First-principles data

crystal, system, method, remark, adsorption energy before reaction (negative if bound) [eV], E(product) − E(separated reactants) [eV]
Si(100)-(2×1):H with one H on each dimer atom, "etch step (*O)2(*SiH)SiH + H2O2(g) → (*O)2SiH(OH) + *SiH(OH) (H2O2 breaking the Si-Si dimer bond; O inserted in two of its back bonds), 1.18 nm² surface cell", r2SCAN+rVV10, not checked against measurements, -0.35, -6.04